First-principles data

Formula & System & Theory & Remark & d(Cl-Si) of the new bond, product [Å] & Length of the newly formed Ge-Ge bond in the product [Å] \\
\hline
otherwise clean Si0.5Ge0.5(001)-2×1, strained to the lattice of Si (−2.0%) & reaction GeCl3* → GeCl2* + Cl* (decomposition of an adsorbed fragment; the group's Cl moves to a surface Si atom that is two bonds from its site, and its Ge atom bonds to a surface Ge atom that is two bonds from its site) at the two atoms of one dimer (Si-GeCl3 and Si-Cl), 2.36 nm² cell & r²SCAN+rVV10 & a state with two lone dangling bonds may have a lower, spin-polarized form; one random arrangement of the alloy; the reference surface relaxed to a lower form; the surface rearranged as it relaxed & 2.07 & 2.56 \\